Computed values

| compound | system | method | remark | result |
|---|---|---|---|---|
| bare Ru(0001) | band of the symmetric Ru-C stretch of CH3 bonded to two Ru (one mode per cell) at the reacting site after the step AlMe3 → AlMe2* + Me*, 1.0 nm² cell | rev-vdW-DF2 | not checked against measurements; the product may have lower forms | IR intensity per cell with the field normal to the surface 0.2 km/mol |
| α-cristobalite SiO2(101) slab bearing 4.9 single silanols (≡Si-OH) per square nanometer of surface | band of the Si-O stretch of O bonded to Hf and Si (mixed with the Hf-O stretch of O bonded to Hf and Si; one mode per cell) at the reacting site before the step Hf-O-H* + Zr(NMe2)4 → Hf-O-Zr(NMe2)3* + HNMe2 (earlier: HfCl4 binds at O-H and loses Cl as HCl, then H2O replaces the grafted group's Cl with OH, releasing HCl (three times)), 1.6 nm² cell | r²SCAN+rVV10 | not checked against measurements | IR intensity per cell with the field normal to the surface 370 km/mol |
| hydroxylated α-Al2O3(0001), with 15.3 bridging OH per nm² | band of the O-H stretch of hydrogen-bonded OH bonded to two Al (the lower in wavenumber of 2 such; one mode per cell) at the reacting site before the step O-H* + O-HfCl3* → (O)2HfCl2* + HCl (earlier: HfCl4 binds at O-H and loses Cl as HCl), 1.4 nm² cell | PBEsol | not checked against measurements; rough, from few k-points | in-plane IR intensity per cell (x + y) 720 km/mol |
| β-Si3N4(0001) with NH2 and NH coverages of 6.0 and 6.0 nm⁻² | band of the wag of NH2 bonded to two Si (mixed with the twist of NH2 bonded to two Si; one mode per cell) at the reacting site after the step N-H* + MoCl5 → N-MoCl4* + HCl, 1.5 nm² cell | rev-vdW-DF2 | not checked against measurements; other bonds also changed, which the equation doesn't show; the product may have lower forms | IR intensity per cell with the field normal to the surface 16 km/mol |
| otherwise H-passivated Si(001)-(2×1) surface | band of the umbrella of SiH3 bonded to Si (one mode per cell) at the reacting site after the step Si2H6(g) → SiH3* + SiH3* (at the two atoms of one dimer (bare Si and bare C)), 2.4 nm² cell | r²SCAN+rVV10 | not checked against measurements; the product may have lower forms | IR intensity per cell with the field normal to the surface 78 km/mol |
| OH-terminated amorphous InGaZnO4 (6.9 OH nm⁻²) | band of the Ga-O stretch of O bonded to Ga and Mo (mixed with the Mo-O stretch of O bonded to Ga and Mo; one mode per cell) at the reacting site after the step O-MoO2Cl* + H2O → O-MoO2(OH)* + HCl (earlier: MoO2Cl2 binds at O-H and loses Cl as HCl), 1.2 nm² cell | r²SCAN+rVV10 | not checked against measurements; one small patch, and a learned potential made the glass; the product may have lower forms | IR intensity per cell with the field normal to the surface 13 km/mol |
| Ge(100)-(2×1), with one SH and one H on each dimer, and every SH on the same side of the row | band of the skeletal bend at Hf bonded to three N and S (mixed with the skeletal bend at N bonded to two C and Hf; torsion of CH3 bonded to N; one mode per cell) at the reacting site after the step S-H* + Hf(NMe2)4 → S-Hf(NMe2)3* + HNMe2, 1.3 nm² cell | PBEsol | not checked against measurements; the product may have lower forms | IR intensity per cell with the field normal to the surface 7.3 km/mol |